{"compound": "In₄AlF₇", "space_group": "I4̄", "method": "optB86b-vdW", "mass density [g/cm3]": 4.20}
{"compound": "CdBrF", "space_group": "Pnma", "method": "r²SCAN+D3", "mass density [g/cm3]": 5.39}
{"compound": "PbGe₃Te₄", "space_group": "R3m", "method": "vdW-DF3-opt2", "mass density [g/cm3]": 6.68, "signed distance to the hull of all other phases (positive above) [meV atom⁻¹]": 23}
{"compound": "Li₄BaCd", "space_group": "P3̄m1", "method": "r2SCAN meta-GGA", "mass density [g/cm3]": 2.66, "signed distance to the hull of all other phases (positive above) [meV atom⁻¹]": 32, "cohesive energy [eV/atom]": 1.66, "total density of states (TDOS) at EF [per eV per atom]": 0.66}
{"compound": "Lu₂NiSn₆", "space_group": "Cmmm", "method": "r2SCAN meta-GGA", "mass density [g/cm3]": 8.86, "signed distance to the hull of all other phases (positive above) [meV atom⁻¹]": -5, "cohesive energy [eV/atom]": 4.05, "total density of states (TDOS) at EF [per eV per atom]": 0.31}
{"compound": "sodium pentazolate", "space_group": "Amm2", "method": "r2SCAN meta-GGA", "mass density [g/cm3]": 1.87, "signed distance to the hull of all other phases (positive above) [meV atom⁻¹]": 213, "cohesive energy [eV/atom]": 4.05}
{"compound": "NbTcSb", "space_group": "F-43m", "method": "r2SCAN meta-GGA", "mass density [g/cm3]": 8.61, "cohesive energy [eV/atom]": 5.22, "total density of states (TDOS) at EF [per eV per atom]": 1.184}
{"compound": "Li₃Rh₂H₆", "space_group": "I4/mmm", "method": "r2SCAN meta-GGA", "mass density [g/cm3]": 4.26, "signed distance to the hull of all other phases (positive above) [meV atom⁻¹]": 55, "cohesive energy [eV/atom]": 3.07, "total density of states (TDOS) at EF [per eV per atom]": 0.22}
{"compound": "TcP", "space_group": "P6̄m2", "method": "r2SCAN meta-GGA", "mass density [g/cm3]": 7.66, "signed distance to the hull of all other phases (positive above) [meV atom⁻¹]": 88, "cohesive energy [eV/atom]": 5.37, "total density of states (TDOS) at EF [per eV per atom]": 0.45}
{"compound": "Bi₂(OH)₃F₃", "space_group": "P6̄", "method": "r2SCAN meta-GGA", "mass density [g/cm3]": 6.84, "signed distance to the hull of all other phases (positive above) [meV atom⁻¹]": 42, "cohesive energy [eV/atom]": 3.73}
{"compound": "SrLaSi₃", "space_group": "Cmcm", "method": "r2SCAN meta-GGA", "mass density [g/cm3]": 4.31, "signed distance to the hull of all other phases (positive above) [meV atom⁻¹]": 75, "cohesive energy [eV/atom]": 4.51, "total density of states (TDOS) at EF [per eV per atom]": 0.63}
{"compound": "Li₄Sr₃Ti₂N₆", "space_group": "C2/m", "method": "r2SCAN meta-GGA", "mass density [g/cm3]": 3.80, "signed distance to the hull of all other phases (positive above) [meV atom⁻¹]": 57, "cohesive energy [eV/atom]": 4.42}
{"compound": "KLuO₂", "space_group": "R3̄m", "method": "r2SCAN meta-GGA", "mass density [g/cm3]": 6.72, "signed distance to the hull of all other phases (positive above) [meV atom⁻¹]": -166, "cohesive energy [eV/atom]": 5.73}
{"compound": "Na3TiOF5", "space_group": "P21", "method": "r2SCAN meta-GGA", "mass density [g/cm3]": 3.03, "signed distance to the hull of all other phases (positive above) [meV atom⁻¹]": 2, "cohesive energy [eV/atom]": 4.75}
{"compound": "CsAu2F7", "space_group": "Aea2", "method": "r2SCAN meta-GGA", "mass density [g/cm3]": 5.75, "signed distance to the hull of all other phases (positive above) [meV atom⁻¹]": 34, "cohesive energy [eV/atom]": 2.98}
{"compound": "arsenic dioxide", "space_group": "C2/c", "method": "r2SCAN meta-GGA", "mass density [g/cm3]": 5.67, "signed distance to the hull of all other phases (positive above) [meV atom⁻¹]": 96, "cohesive energy [eV/atom]": 3.99}